Simulation summary

| Formula | System | Method | Minimum adsorbate–surface O–Ru distance [Å] | d_C–H of the adsorbed species [Å] | d_C–O of the adsorbed species [Å] |
|---|---|---|---|---|---|
| HCHO adsorbed on the Ru(0001) surface precovered with 11.8 × 10^14 F atoms/cm² | in-plane cell area 1.02 nm² | rev-vdW-DF2 | 2.08 | 1.10 | 1.23 |